Formula  Symmetry  Theory  Remark  Energy relative to the P6222 phase [meV per atom]
tungsten disilicide (WSi₂)  Fm3̄m, No. 225  PW91  doubtful: it includes the strain energy of another functional's geometry  748.4
silica (SiO₂)  I4₁/amd, No. 141  PBE  -  203.1
xenotime-type lutetium phosphate  -  PBE+D3(BJ)  doubtful: it includes the strain energy of another functional's geometry  -75.92
tin dioxide (SnO₂)  P3₂21, No. 154  MACE-MPA-0 (machine-learned potential)  -  -47.24
titanium dioxide (TiO₂)  P3₁21, No. 152  PBE  -  0.02
carbon dioxide (CO₂)  P3₁21, No. 152  PBEsol  -  -156.8
alpha-cristobalite GeO2  P41212  PBE+D3(BJ)  -  -72.84
silicon diselenide (SiSe₂)  P3₁21, No. 152  r2SCAN  -  -153.8
cadmium fluoride (CdF₂)  P3₁21, No. 152  r2SCAN  -  -156.9